DFT results

Formula & Symmetry & System & observed & Method & Remark & Result \\
\hline
monoclinic Cr$_3$Ca$_2$O$_8$ & C2/m & (110) slab, 10.2 Å film & - & DFT-r2SCAN & - & electron affinity (EA) 4.6 eV \\
tetragonal Ir$_5$Ta$_4$ & I4/mmm & $\mathrm{Ag_{Ir}}$ center (next to 6 Ir and 6 Ta), 1 in 15 & - & DFT-r2SCAN & - & unit-cell edge length a 8.507 Å; c 3.944 Å; average distance from the impurity site to the 12 nearest atoms 2.820 Å; volume change per atom 0.572 % \\
rhombohedral Al$_2$Ti$_3$Hf$_2$C$_3$ & R$\bar{3}$m & neutral $\mathrm{V_{Al}}$ center, 40-atom cell & - & DFT-PBEsol & - & DOS within ~0.4 eV of E$_F$ 0.408 states/eV per atom \\
HfRh2Co & P4/mmm & neutral Hf-on-Co antisite, 32-atom cell & - & DFT-r2SCAN & - & average nearest-neighbor outward relaxation at the defect site 0.073 Å; largest host-atom relaxation distance 0.204 Å \\
NaTl2MnCl6 & I4/m & Sr substituting for Na, 1 in 5 & - & DFT-r2SCAN & - & total spin moment per cell 21 Bohr magnetons; largest atomic spin magnetic moment 3.944 Bohr magnetons \\
tetragonal Mn$_2$YGe$_2$ & I4/mmm & neutral $\mathrm{V_{Y}}$ center, 25-atom cell & - & DFT-PBEsol & - & DOS within ~0.4 eV of E$_F$ 0.661 states/eV per atom; DOS spin polarization near E$_F$ -17.56 %; total spin moment per cell 19.88 Bohr magnetons; largest atomic spin magnetic moment 2.140 Bohr magnetons \\
monoclinic Sn$_2$MnV$_2$Si$_4$ & C2 & - & - & PET-OMat-S (machine-learned potential) & - & isotropic shear modulus μ (Hill approximation) 64.09 GPa; E$_{VRH}$ 163.8 GPa; highest phonon frequency at q = 0 for the cell used in the calculation 423.5 cm⁻¹; ν (Hill average) 0.278; longitudinal wave velocity of the polycrystalline aggregate 5.759 km/s; speed of sound (shear waves, polycrystal) 3.193 km/s \\
tetragonal Pb$_2$BaF$_5$I & P4/nmm & (100) slab, 6.0 Å film & - & DFT-r2SCAN & doubtful: it includes the strain energy of another functional's geometry & surface formation energy 0.5 J/m2 \\
Sc2AuAg3 & P4mm & Pb substituting for Ag (next to 5 Ag and 5 Sc), 1 in 12 & - & DFT-r2SCAN & - & DOS within ~0.4 eV of E$_F$ 0.294 states/eV per atom \\
Ni10Au2In3Co & Pmmm & - & - & DFT-r2SCAN & - & net magnetization 0.4 μ_B/atom \\
Sr2Zr3O8 & C2/m & Hf substituting for Zr (site 2 of 2), 1 in 6 & - & DFT-HSE06 & - & computed largest energy gap near the Fermi level 5.489 eV; computed energy gap between occupied and unoccupied states 5.489 eV \\
hexagonal Ga$_3$PdRh$_2$Sc$_3$ & P$\bar{6}$2m & (10$\bar{1}$0) slab, 12.4 Å film & - & r2SCAN+SOC & - & workfunction 3.8 eV \\
monoclinic ordered In$_{0.75}$Ga$_{0.25}$Se & Cm & $\mathrm{Zn_{In}}$ center (site 3 of 3), 1 in 12 & - & DFT (LDA) & doubtful: it includes the strain energy of another functional's geometry & ΔE$_{sub}$ 0.5 eV \\
cubic VCa$_6$SO$_7$ & F$\bar{4}$3m & - & - & DFT-PBEsol & - & average volume per atom 15 Å^3/atom \\
HfSn3O8 & P2 & - & - & DFT-r2SCAN & - & hole eff. mass (directional harmonic avg.) 2.413 m_e; energy of mixing ΔE$_{mix}$ (reference states: SnO$_2$ and HfO$_2$, both in space group Pbcn) 9.360 meV per atom \\
rhombohedral CuPt$_3$ & R$\bar{3}$m & - & - & AM05 & doubtful: it includes the strain energy of another functional's geometry & ΔE$_f$ 0.0 eV/atom \\
monoclinic Sb$_2$SeTe$_2$ & C2/m & two-dimensional crystal, 1 layer & - & rev-vdW-DF2 & - & average distance from each atom to its closest neighbor 2.919 Å; thickness between the outermost atoms 7.607 Å; unit-cell edge length a 4.194 Å; cell length b 7.260 Å \\
CdS & R3m & (11-20) surface, 6.2 Å film & CdS (P63mc): electron affinity 4.5 eV (n-type) & DFT-HSE06 & - & electron affinity (EA) 3.7 eV \\
Mn2Zn5 & C2/c & - & - & DFT-r2SCAN & not the ground state & net magnetization 1.1 μ_B/atom \\
tetragonal SnV$_8$ & I4/mmm & (101) slab, 11.5 Å film & - & r2SCAN+SOC & - & DOS within ~0.2 eV of E$_F$ 1.044 states/eV per atom \\
orthorhombic Sn$_2$MgO$_5$ & Cmc2$_1$ & - & - & SevenNet-l3i5+D3(BJ) (machine-learned potential) & - & ΔE$_f$ -2.0 eV/atom \\
hexagonal Hf$_2$Si & P$\bar{6}$2m & - & Hf2Si (I4/mcm): formation enthalpy -190 kJ/mol (298 K) & WC & doubtful: it includes the strain energy of another functional's geometry & ΔE$_f$ -0.7 eV/atom \\
tetragonal TiHf$_2$Si$_2$ & P4/mbm & - & - & HISS & - & DOS within ~0.4 eV of E$_F$ 0.521 states/eV per atom \\
tetragonal RuCaBa$_2$O$_6$ & I4/m & neutral $\mathrm{Ca_{Ba}}$ center, 30-atom cell & - & MS1 & not the ground state & DOS within ~0.4 eV of E$_F$ 0.302 states/eV per atom; DOS spin polarization near E$_F$ 92.50 %; total spin moment per cell 6 Bohr magnetons; largest atomic spin magnetic moment 1.396 Bohr magnetons \\
β-SrCN$_2$ & - & (11$\bar{2}$0) slab, 5.9 Å film & - & DFT-HSE06 & - & electron affinity (EA) 1.3 eV \\
orthorhombic AlLa$_2$Si & Amm2 & (010) slab, 11.2 Å film & - & PBEsol+SOC & - & DOS within ~0.2 eV of E$_F$ 1.005 states/eV per atom \\
rhombohedral Ag$_3$TeSe$_3$F & R3m & - & - & DFT-PBEsol & - & CBM effective mass 0.32 m_e \\
tetragonal AlAg$_{12}$Mg$_3$ & P4/mmm & neutral $\mathrm{Al_{Mg}}$ center (site 2 of 2), 32-atom cell & - & DFT-PBEsol & - & DOS within ~0.4 eV of E$_F$ 0.306 states/eV per atom \\
Mg2La3Ga9 & C2/m & neutral La vacancy (next to 14 Ga and 2 Mg), 28-atom cell & - & optPBE-vdW & - & DOS within ~0.4 eV of E$_F$ 0.404 states/eV per atom \\
InLiSi$_2$O$_6$ pyroxene & - & - & - & r2SCAN+D3(BJ) & - & ΔE$_f$ -2.7 eV/atom \\
hexagonal AlZrMg & P$\bar{6}$2m & - & - & DFT-PBEsol & - & DOS within ~0.4 eV of E$_F$ 0.580 states/eV per atom \\
trigonal AlGa$_5$In$_2$P$_8$ & P3m1 & neutral $\mathrm{In_{Ga}}$ center (site 3 of 5), 48-atom cell, from the pure elements & - & PET-OMat-S (machine-learned potential) & - & energy of formation 0.4 eV \\